First-principles data

Crystal & Symmetry & Method & Lightness in the CIE L*a*b* color space & CIE a* & Yellowness (b*) & Colour coordinate C* (CIELAB) \\
\hline
tetragonal HfPd14Cu & P4/mmm & r²SCAN & 83 & 3 & 6 & 6 \\